* InAl2AsSb2 (P3m1), (11-20) surface, 4.4 Å film: LDA electron affinity 3.75 eV
* ordered GeS0.5Se0.5 (#26), 2D form, 2 layers: rVV10 (remark: doubtful) electron affinity 3.54 eV
* (110) zinc-blende InN surface, 8.8 Å film: revPBE+D3(BJ) electron affinity 4.54 eV [experimental value: InN (P63mc): electron affinity 5.8 eV (approximate value)]
* PbBr2 (#64), 2D form, 1 layer: LDA electron affinity 4.61 eV
* (11-20) w-BN surface (#186), 3.8 Å film: GGA-PBEsol electron affinity 4.15 eV [experimental value: BN (cubic, F-43m): electron affinity -0.3 eV]
* BaCO3 (R3m), (11-20) surface, 8.1 Å film: HSE06@PBE electron affinity 1.00 eV
* ZrPtS2Se2, substitutional iodine on the sulfur site (I(S)) (next to 1 Pt and 2 Zr) in a sheet, 12.5% I: GGA-PBEsol (remark: doubtful) electron affinity 5.30 eV
* (001) ScAlO3 surface (#12), 19.2 Å film: LDA electron affinity 2.79 eV
* AlGa3Te2Se2, 2D form: vdW-DF2 (remark: doubtful) electron affinity 3.55 eV
* MgSnN2 (P3m1), (11-20) surface, 6.9 Å film: GGA-PBE electron affinity 4.72 eV
* HfZrSe3S, sheet: GGA-PBEsol electron affinity 5.26 eV
* Bi2Se3 (Pnma), (100) surface, 11.7 Å film: GGA-PBEsol electron affinity 4.35 eV
* In5GaSe6, 2D form: GGA-PBE electron affinity 4.02 eV
* (010) γ-Y2Si2O7 surface, 16.2 Å film: AM05 electron affinity 1.81 eV
* (010) GeCSi6 surface (#8), 3.7 Å film: GGA-PBE electron affinity 4.36 eV
* BeZn3S3Se (P3m1), (11-20) surface, 7.5 Å film: HSE03 electron affinity 2.85 eV
* (100) LiC surface (#71), 10.9 Å film: HSE06@PBE electron affinity 2.27 eV
* (110) LiAgCl2 surface (#123), 13.3 Å film: RPBE electron affinity 3.26 eV
* (100) SrAgSeF surface (#129), 10.5 Å film: GGA-PBEsol electron affinity 3.22 eV
* (11-20) GeSiCSn surface (#156), 7.5 Å film: GGA-PBE electron affinity 4.40 eV
* WTeS (C2/m), sheet, 1 layer: r²SCAN electron affinity 3.47 eV
* (11-20) ScCuTe2 surface (#156), 8.5 Å film: HSE03 electron affinity 3.70 eV
* ScH2Cl (P6/mmm), (11-20) surface, 3.6 Å film: LDA electron affinity 4.42 eV
* (11-20) MgHgZnTe3 surface (#156), 11.2 Å film: HSE electron affinity 3.67 eV
* (010) GaAl2As3 surface (#44), 6.0 Å film: GGA-PBEsol electron affinity 4.97 eV
* ordered GaSe0.75S0.25 (#8), 2D form, 2 layers: LDA (remark: doubtful) electron affinity 3.89 eV
* (100) CsAuO surface (#63), 8.7 Å film: HSE06@PBE electron affinity 1.66 eV
* (11-20) alpha-LiAlO2 surface, 5.6 Å film: GGA-PBE electron affinity 2.48 eV
* theta-Al2O3 (C2/m), (100) surface, 11.5 Å film: PBEsol+D3(BJ) electron affinity 2.79 eV [experimental value: Al2O3 (phase not stated): electron affinity 1.35 eV]
* (100) ordered Zr0.5Hf0.5O2 surface (#119), 4.0 Å film: GGA-PBEsol electron affinity 2.97 eV
* Hf3SSe5 (#146), 2D form, 1 layer: r²SCAN+D3(BJ) electron affinity 4.93 eV
* (11-20) MgZrO3 surface (#161), 10.7 Å film: GGA-PBEsol electron affinity 2.64 eV